orthorhombic Hf<sub>3</sub>Zr<sub>4</sub>Sn in Pmm2 | MACE-MPA-0 (machine-learned potential) | average volume per atom 22.7 Å3/atom
Zn3InAlO6 in R3m, +0.5% biaxial strain in the (0001) plane | PET-OMat-S (machine-learned potential) | average volume per atom 12.0 Å3/atom